Simulation summary

amorphous MoO3 with 4.1 OH per nm² (a model of molybdenum's native oxide), bis(ethylcyclopentadienyl)ruthenium adsorbed on a full inhibitor layer of ethanol (bound by EtOH + OH* → C2H5O* + H2O; 3.4 per nm²), 1.46 nm² cell, gas at 10 Pa
functional: transition-state theory on r2SCAN+rVV10
remark: not checked against measurements; its electronic state is in doubt; one patch of a glass that a learned potential made; with estimated vibrations
log10 of the equilibrium fractional coverage by the intact molecule at 250 °C, ignoring reactions: -5.0

pristine Ir(111), bis(ethylcyclopentadienyl)ruthenium adsorbed on a full inhibitor layer of (dimethylamino)trimethylsilane (bound by SiMe3(NMe2) → SiC5H14N* + ½ H2; 1.9 per nm²), less one molecule per cell,, 1.59 nm² cell, gas at 10 Pa
functional: transition-state theory on optB88-vdW//r2SCAN+rVV10
remark: not checked against measurements; with estimated vibrations
log10 of the equilibrium fractional coverage by the intact molecule at 250 °C, ignoring reactions: -1.4

pristine Cu(111), tricarbonyl(trimethylenemethane)ruthenium adsorbed on a full inhibitor layer of (dimethylamino)dimethyl(octyl)silane (bound by SiMe2(nOct)(NMe2) → SiC12H28N* + ½ H2; 1.3 per nm²), less one molecule per cell,, 1.48 nm² cell, gas at 10 Pa
functional: transition-state theory on rev-vdW-DF2//r2SCAN+rVV10
remark: not checked against measurements; with estimated vibrations
log10 of the equilibrium fractional coverage by the intact molecule at 250 °C, ignoring reactions: -7.8

amorphous HfO2 with 6.7 OH per nm², tris(cyclopentadienyl)lanthanum adsorbed, 1.19 nm² cell, gas at 10 Pa
functional: transition-state theory on r2SCAN+rVV10
remark: not checked against measurements; one patch of a glass that a learned potential made
log10 of the equilibrium fractional coverage by the intact molecule at 250 °C, ignoring reactions: -0.3

O-precovered W(110) (θ = 0.5 ML, threefold hollows, 2×1 structure), MoCl5 adsorbed on a full inhibitor layer of butanethiol (bound by BuSH → C4H9S* + ½ H2; 5.3 per nm²), less one molecule per cell,, 1.70 nm² cell, gas at 10 Pa
functional: transition-state theory on optB88-vdW//r2SCAN+rVV10
remark: not checked against measurements; each molecule is taken to wait as the bound ion; the adsorbed precursor is ionized, so this holds only at about one per cell; the reference layer relaxed to a lower form; with estimated vibrations
log10 of the equilibrium fractional coverage by the intact molecule at 400 °C, ignoring reactions: -1.2

bare c-TaN(100) (distorted), MoO2Cl2 adsorbed on a full inhibitor layer of aniline (bound by aniline → C6H6N* + ½ H2; 3.9 per nm²), 1.54 nm² cell, gas at 10 Pa
functional: transition-state theory on rev-vdW-DF2//r2SCAN+rVV10
remark: not checked against measurements; its electronic state is in doubt; the adsorbed precursor is ionized, so this holds only at about one per cell; the ideal slab's distortion is peculiar to this cell; with estimated vibrations
log10 of the equilibrium fractional coverage by the intact molecule at 400 °C, ignoring reactions: -4.9

clean TiN(100), tricarbonyl(trimethylenemethane)ruthenium adsorbed on a full inhibitor layer of 1-octanethiol (bound by OctSH → C8H17S* + ½ H2; 5.6 per nm²), less one molecule per cell,, 1.78 nm² cell, gas at 10 Pa
functional: transition-state theory on optB88-vdW//r2SCAN+rVV10
remark: not checked against measurements; its electronic state is in doubt; the reference layer relaxed to a lower form; with estimated vibrations
log10 of the equilibrium fractional coverage by the intact molecule at 250 °C, ignoring reactions: -8.4

amorphous Ta2O5 with 4.7 OH per nm², carrying the product of O-H* + Mo(NMe2)4 → O-Mo(NMe2)3* + HNMe2 (with further changes of bonds), H2 adsorbed, 1.27 nm² cell, gas at 10 Pa
functional: transition-state theory on ωB97M-V//r2SCAN+rVV10
remark: not checked against measurements; one patch of a glass that a learned potential made; the precursor's own reaction is doubtful; the slab has a lower form
log10 of the equilibrium fractional coverage by the intact molecule at 250 °C, ignoring reactions: -7.7

O-precovered Mo(110) (θ = 0.5 ML, threefold hollows, 2×1 structure), tetrakis(ethylmethylamido)hafnium adsorbed, 1.12 nm² cell, gas at 10 Pa
functional: transition-state theory on optB88-vdW//r2SCAN+rVV10
remark: not checked against measurements; crowded by its periodic images
log10 of the equilibrium fractional coverage by the intact molecule at 250 °C, ignoring reactions: 0.0

amorphous WO3 with an OH density of 4.1 nm⁻², as a model of native W oxide, MoCl5 adsorbed on a full inhibitor layer of acetic acid (bound by AcOH + OH* → C2H3O2* + H2O; 3.4 per nm²), less one molecule per cell,, 1.46 nm² cell, gas at 10 Pa
functional: transition-state theory on HSE06-D3(BJ)//r2SCAN+rVV10
remark: not checked against measurements; one patch of a glass that a learned potential made; with estimated vibrations
log10 of the equilibrium fractional coverage by the intact molecule at 400 °C, ignoring reactions: -4.8

amorphous Al2O3 with 7.2 OH per nm², carrying the product of O-H* + MoCp2H2 → O-MoH2(C5H5)* + CpH, H2 adsorbed, 1.11 nm² cell, gas at 10 Pa
functional: transition-state theory on HSE06-D3(BJ)//r2SCAN+rVV10
remark: not checked against measurements; one patch of a glass that a learned potential made; the slab has a lower form
log10 of the equilibrium fractional coverage by the intact molecule at 250 °C, ignoring reactions: -7.3

amorphous SiO2 film surface with an areal OH density of 4.1/nm², MoO2Cl2 adsorbed on a full inhibitor layer of benzoic acid (bound by PhCOOH + OH* → C7H5O2* + H2O; 3.4 per nm²), 1.45 nm² cell, gas at 10 Pa
functional: transition-state theory on ωB97M-V//r2SCAN+rVV10
remark: not checked against measurements; one patch of a glass that a learned potential made; the slab has a lower form; with estimated vibrations
log10 of the equilibrium fractional coverage by the intact molecule at 400 °C, ignoring reactions: -9.4

hydroxylated monoclinic ZrO2(-111), with 4.5 bridging OH per nm², carrying the product of O-H* + MoOF4 → O-MoOF3* + HF, H2 adsorbed, 1.33 nm² cell, gas at 10 Pa
functional: transition-state theory on HSE06-D3(BJ)//r2SCAN+rVV10
remark: not checked against measurements; includes a rearrangement of the surface
log10 of the equilibrium fractional coverage by the intact molecule at 250 °C, ignoring reactions: -8.7

pristine Ru(0001), tricarbonyl(trimethylenemethane)ruthenium adsorbed on a full inhibitor layer of 1,3-diisopropylimidazol-2-ylidene (bound by IiPr → C9H15N2* + ½ H2; 1.9 per nm²), less one molecule per cell,, 1.57 nm² cell, gas at 10 Pa
functional: transition-state theory on r2SCAN+rVV10
remark: not checked against measurements; with estimated vibrations
log10 of the equilibrium fractional coverage by the intact molecule at 250 °C, ignoring reactions: 0.0

clean NiAl(110), MoO2Cl2 adsorbed on a full inhibitor layer of butanethiol (bound by BuSH → C4H9S* + ½ H2; 6.5 per nm²), less one molecule per cell,, 0.92 nm² cell, gas at 10 Pa
functional: transition-state theory on r2SCAN+rVV10
remark: not checked against measurements; it binds more strongly between the inhibitors; the adsorbed precursor is ionized, so this holds only at about one per cell; the reference layer relaxed to a lower form; with estimated vibrations
log10 of the equilibrium fractional coverage by the intact molecule at 400 °C, ignoring reactions: -6.9

H-terminated Ge(100)-(2×1), one H per surface dimer atom, aniline adsorbed, 1.28 nm² cell, gas at 10 Pa
functional: transition-state theory on HSE06-D3(BJ)//r2SCAN+rVV10
remark: not checked against measurements
log10 of the equilibrium fractional coverage by the intact molecule at 250 °C, ignoring reactions: -7.9

amorphous Si3N4 with surface densities of 4.3 NH2 and 4.3 NH per nm², (cyclopentadienyl)tris(dimethylamido)hafnium adsorbed on a full inhibitor layer of octylphosphonic acid (bound by OctPO3H2 + NH2* → PC8H18O3* + NH3; 4.3 per nm²), 1.16 nm² cell, gas at 10 Pa
functional: transition-state theory on HSE06-D3(BJ)//r2SCAN+rVV10
remark: not checked against measurements; one patch of a glass that a learned potential made; the slab has a lower form; with estimated vibrations
log10 of the equilibrium fractional coverage by the intact molecule at 250 °C, ignoring reactions: -10.1

Cu2O(100) with 5.6×10¹⁴ cm⁻² bridging OH (copper native oxide model), HfCl4 adsorbed on a full inhibitor layer of acetylacetone (enol) (bound by Hacac + OH* → C5H7O2* + H2O; 2.8 per nm²), less one molecule per cell,, 1.43 nm² cell, gas at 10 Pa
functional: transition-state theory on optB88-vdW//r2SCAN+rVV10
remark: not checked against measurements; with estimated vibrations
log10 of the equilibrium fractional coverage by the intact molecule at 250 °C, ignoring reactions: 0.0

Si(100)-(2×1), with one NH2 and one H on each dimer, and every NH2 on the same side of the row, MoCl5 adsorbed on a full inhibitor layer of butanethiol (bound by BuSH + NH2* → C4H9S* + NH3; 3.4 per nm²), 1.18 nm² cell, gas at 10 Pa
functional: transition-state theory on HSE06-D3(BJ)//r2SCAN+rVV10
remark: not checked against measurements; its electronic state is in doubt; with estimated vibrations
log10 of the equilibrium fractional coverage by the intact molecule at 400 °C, ignoring reactions: -8.8